First-principles data

Cu$_2$GaAsSe$_4$ (space group No. 121); r2SCAN shifted to the HSE06 gap; n$_o$(589 nm): 3.19; index of refraction for c-polarized light (589 nm): 3.82
CsW(PO$_4$)$_2$ (space group No. 12); r2SCAN+U shifted to the HSE06 gap; index of refraction at 25° to the a-axis for a wavelength of 589 nm: 1.76; 589 nm refractive index for polarization 7° off the c-axis: 1.85; principal refractive index at 589 nm (25° from b): 1.88
Sr$_6$Y$_2$Al$_4$O$_{15}$ (space group No. 5); r2SCAN shifted to the HSE06 gap; refractive index n$_b$ at 589 nm: 1.78; 589 nm refractive index for polarization 32° off the c-axis: 1.79; index of refraction at 31° to the a-axis for a wavelength of 589 nm: 1.80
KCuSe (space group No. 194); r2SCAN shifted to the HSE06 gap; n$_o$(589 nm): 2.72; index of refraction for c-polarized light (589 nm): 2.10